Simulation summary

Q: What does transition-state theory on optB88-vdW//r2SCAN+rVV10 give for WF6 adsorbed on a full inhibitor layer of bis(dimethylamino)dimethylsilane (bound by SiMe2(NMe2)2 + H* → SiC4H12N* + C2H7N; 2.1 per nm²) on OH-terminated amorphous SiO2 (4.1 OH nm⁻²) (1.45 nm² surface unit cell) (remark: not checked against measurements; one patch of a glass that a learned potential made; the slab has a lower form; with estimated vibrations)?
A: The log10 of the rate coefficient for molecular desorption in s⁻¹ at 250 °C is 11.3, the log10 of the rate coefficient for molecular desorption in s⁻¹ at 400 °C is 12.3 and the log10 of the rate coefficient for molecular desorption in s⁻¹ at 550 °C is 12.8.